| crystal | space group | system | functional | result |
|---|---|---|---|---|
| InGaS<sub>2</sub> | - | freestanding sheet | PET-MAD-S 1.6+D3(BJ) (machine-learned potential) | energy of formation -0.71 eV per atom |
| ZrScRu6C2 | P4/mmm | 2 + 2 superlattice | DFT (PBE) | density 9.352 g/cm³; mean distance to the nearest neighbour 2.199 Å; lattice constant a 4.082 Å; lattice constant c 16.34 Å; mean distance from Zr to its 12 nearest neighbours 2.879 Å; mean distance from Sc to its 12 nearest neighbours 2.895 Å |